Calculated properties

reaction MoCp(CO)2(NO)* → MoCp(CO)2* + NO* on Mo(110) precovered with 11.4 H per nm², slab cell with a surface area of 1.75 nm²
functional: rev-vdW-DF2
remark: this method missed its lab check on clean surfaces' barriers; only an estimate, as no saddle converged
transition-state energy referenced to the vapour-phase reactant: -4.69 eV
ΔΔE_TS (covered − clean, each vs. gas phase): 0.94 eV

NH3* dissociation into NH2* + H* on the Rh(111) surface at an acac coverage of 1.3 nm⁻², 1.57 nm² cell, acac: acetylacetonate
functional: rev-vdW-DF2
remark: this method missed its lab check on clean surfaces' barriers; any barrier to entering the layer is left out
transition-state energy referenced to the vapour-phase reactant: 0.13 eV

reaction Ir(EtCp)(chd)* → Ir(chd)* + (EtCp)* on Ir(111) precovered with 1.2 (EtCp) per nm², 1.61 nm² cell, chd: 1,3-cyclohexadiene
functional: optB88-vdW//rev-vdW-DF2
remark: the same calculation in rev-vdW-DF2 missed its lab check on clean surfaces' barriers; any barrier to entering the layer is left out; DFT didn't follow the whole path; the saddle is mainly another motion than the bond's breaking
transition-state energy referenced to the vapour-phase reactant: -0.39 eV

Ru(acac)3* → Ru(acac)2* + acac* on H-precovered Ru(0001) (5.0 H/nm²), 1.59 nm² cell, acac: acetylacetonate
functional: r2SCAN+rVV10//rev-vdW-DF2
remark: the same calculation in rev-vdW-DF2 missed its lab check on clean surfaces' barriers; the search may have missed a lower arrangement of the layer; any barrier to entering the layer is left out; DFT didn't follow the whole path
transition-state energy referenced to the vapour-phase reactant: -3.23 eV